{"formula": "diamond cubic Si", "sg": "Fd-3m", "case": "B on Si's site next to Te on Si's site", "xc": "HSE06 hybrid DFT", "transition level above valence band (+1/0) [eV]": 1.04, "transition level below conduction band (+1/0) [eV]": 0.10}
{"formula": "(101̄0)-oriented LaPt₃Al₂ surface", "sg": "No. 191", "case": "Al termination above 2 Pt", "xc": "r2SCAN meta-GGA", "work function [eV]": 4.20}
{"formula": "(010)-oriented AuSnF₆ surface", "sg": "No. 2", "case": "F termination above F and F, from the bulk band edges", "xc": "r²SCAN+rVV10", "ionization potential [eV]": 8.58}
{"formula": "(001)-oriented C₄H₆DyFO₆ surface", "sg": "No. 12", "case": "half a layer of F termination above 2 H", "xc": "r²SCAN+rVV10", "surface energy [J/m2]": 0.41}
{"formula": "Na₄MgTeO₆", "sg": "No. 5", "case": "native O interstitial", "xc": "r²SCAN with HSE06 band edges", "zero phonon line (electron capture at charge +1) [eV]": 3.12, "relaxation energy (electron capture at charge +1) [eV]": 1.33, "mean phonon energy (electron capture at charge +1) [meV]": 83, "lower bound on the Huang Rhys factor (electron capture at charge +1)": 16.0, "classical barrier to nonradiative capture (electron capture at charge +1) [eV]": 0.60, "emission peak if radiative (electron capture at charge +1) [eV]": 1.79}
{"formula": "zinc dibromide", "sg": "No. 142", "case": "Zn vacancy", "xc": "r²SCAN+rVV10 with HSE06 band edges", "zero phonon line (electron capture at charge -1) [eV]": 2.65, "relaxation energy (electron capture at charge -1) [eV]": 1.44, "emission peak if radiative (electron capture at charge -1) [eV]": 1.21, "emission width at 300 K (electron capture at charge -1) [eV]": 0.66}
{"formula": "(112̄0)-oriented Zr₅CuBi₃ surface", "sg": "No. 193", "case": "Bi termination above Zr, 2 Bi, 2 Zr and Zr₄Cu₂", "xc": "r2SCAN meta-GGA", "surface energy [J/m2]": 1.21}
{"formula": "(001)-oriented Sr₂InGa₂ surface", "sg": "No. 12", "case": "Sr termination above In", "xc": "r2SCAN meta-GGA", "work function [eV]": 2.65}
{"formula": "X2-YSO", "case": "H at an interstitial site", "xc": "r²SCAN with HSE06 band edges", "transition level above valence band (+1/-1) [eV]": 4.18, "transition level below conduction band (+1/-1) [eV]": 2.33}
{"formula": "RbKS", "sg": "Pnma", "case": "Rb vacancy, in the growth that favours it most", "xc": "r²SCAN+rVV10 with HSE06 band edges", "remark": "further charges may be stable", "formation energy with Fermi level at valence band top (charge 0) [eV]": 1.00, "formation energy with Fermi level at valence band top (charge -1) [eV]": 1.93}
{"formula": "SiS2-type beryllium iodide", "case": "hole self-trapping", "xc": "r²SCAN+rVV10", "trapping energy [eV]": 0.20, "level above valence band [eV]": 0.85, "distortion energy [eV]": 0.65}
{"formula": "InGa3N4", "sg": "P-43m", "xc": "r²SCAN with HSE06 band edges", "p type limit above valence band [eV]": 0.05, "n type limit below conduction band [eV]": -1.72}
{"formula": "hexagonal boron nitride", "case": "F at an interstitial site", "xc": "DD-RSH-CAM", "remark": "further charges may be stable", "transition level above valence band (0/-1) [eV]": 1.58, "transition level below conduction band (0/-1) [eV]": 5.16}
{"formula": "(101̄0)-oriented Ti₅Si₃C surface", "sg": "No. 193", "case": "Si termination above Ti", "xc": "r2SCAN meta-GGA", "outer atoms move out from slab middle (Si) [Å]": -0.04}
{"formula": "(101)-oriented scheelite-type scandium vanadate surface", "sg": "No. 88", "case": "ScO termination above O, from the bulk band edges", "xc": "r2SCAN meta-GGA", "ionization potential [eV]": 6.78}
{"formula": "(110)-oriented ordered CuIn₀.₅Al₀.₅Se₂ surface", "sg": "No. 82", "case": "CuInSe₂ termination above Se, from the bulk band edges", "xc": "r2SCAN meta-GGA", "electron affinity [eV]": 4.47}
{"formula": "orthorhombic La4310", "sg": "No. 64", "case": "neutral Ni vacancy, 8f position, fractional coordinates 0, 0.14, 1.0, nickel-rich environment", "xc": "r²SCAN+U", "unrelaxed formation energy [eV]": 4.46, "change of net moment [μB]": -4}
{"formula": "(001)-oriented MnFeB₂ surface", "sg": "No. 38", "case": "Mn termination above B", "xc": "r2SCAN meta-GGA", "work function [eV]": 3.53}
{"formula": "(110)-oriented clinopyroxene magnesium metagermanate surface", "sg": "No. 15", "case": "O termination above Mg, from the bulk band edges", "xc": "HSE06 hybrid DFT", "ionization potential [eV]": 8.18}
{"formula": "B2 MgAu", "sg": "Pm-3m", "case": "(100) surface, ending in half a plane of Au over Mg", "xc": "r2SCAN meta-GGA", "tensile surface stress averaged over directions [N/m]": 1.1}
{"formula": "(011̄1)-oriented Ba₃HfSn₂O₉ surface", "sg": "No. 164", "case": "Ba₃O₃ termination above HfSn₂O₆, from the bulk band edges", "xc": "HSE06 hybrid DFT", "ionization potential [eV]": 4.76}
{"formula": "BaCu₂GeSe₄", "sg": "No. 152", "case": "Cr atom occupying a Cu lattice site", "xc": "r²SCAN+rVV10 with HSE06 band edges", "emission width at 300 K (electron capture at charge +1) [eV]": 0.21}
{"formula": "wurtzite AlN", "sg": "P63mc", "case": "C on N's site next to Y on Al's site", "xc": "HSE06 hybrid DFT", "transition level above valence band (+3/0) [eV]": 0.63, "transition level below conduction band (+3/0) [eV]": 4.97, "transition level above valence band (0/-1) [eV]": 2.48, "transition level below conduction band (0/-1) [eV]": 3.12}
{"formula": "yttrium pyrogermanate", "sg": "No. 96", "xc": "r2SCAN meta-GGA", "formation energy [eV/atom]": -2.85}
{"formula": "β-thallium tellurite", "case": "F atom occupying an O lattice site, site 4e, (x, y, z) = (0.11, 0.7, 0.34), μ limit with the lowest defect E_form", "xc": "r²SCAN+rVV10 with HSE06 band edges", "formation energy with Fermi level in mid gap [eV]": 0.27}
{"formula": "Ba₃CaIr₂O₉", "sg": "No. 15", "case": "neutral O vacancy, 8f position, fractional coordinates 0.23, 0.26, 0.25, oxygen-rich environment", "xc": "r2SCAN meta-GGA", "formation energy [eV]": 2.97}
{"formula": "(100)-oriented bismuth tantalate surface", "sg": "No. 30", "case": "half a layer of Bi termination above O", "xc": "r2SCAN meta-GGA", "outer atoms move out from slab middle (Bi) [Å]": -0.48}
{"formula": "Ba3Sc4O9", "sg": "R-3m", "case": "(0001) surface, ending in Sc over 3 O, from the bulk band edges", "xc": "r2SCAN meta-GGA", "ionization potential [eV]": 2.30}
{"formula": "K₄Er₃ScO₈", "sg": "No. 166", "case": "O vacancy, 18h site at (0.16, 0.84, 0.56)", "xc": "r²SCAN with HSE06 band edges", "remark": "further charges may be stable", "emission width at 300 K (electron capture at charge +2) [eV]": 0.59}
{"formula": "(210)-oriented antiperovskite Ca₃BiN surface", "case": "half a layer of CaBi termination above Ca₂N, from the bulk band edges", "xc": "r2SCAN meta-GGA", "electron affinity [eV]": 2.36}
{"formula": "yttrium scandate", "sg": "No. 73", "case": "Mg atom occupying an Y lattice site, 8e site (0, 0.25, 0.04)", "xc": "DD-RSH-CAM", "zero phonon line (electron capture at charge 0) [eV]": 4.76, "relaxation energy (electron capture at charge 0) [eV]": 1.62, "mean phonon energy (electron capture at charge 0) [meV]": 54, "lower bound on the Huang Rhys factor (electron capture at charge 0)": 30.1, "classical barrier to nonradiative capture (electron capture at charge 0) [eV]": 1.53, "emission peak if radiative (electron capture at charge 0) [eV]": 3.15}
{"formula": "monoclinic germanium phosphide", "case": "P vacancy, Wyckoff site 4i, x = 0.34, y = 0, z = 0.95", "xc": "r²SCAN+rVV10 with HSE06 band edges", "remark": "further charges may be stable", "emission width at 300 K (electron capture at charge 0) [eV]": 0.24}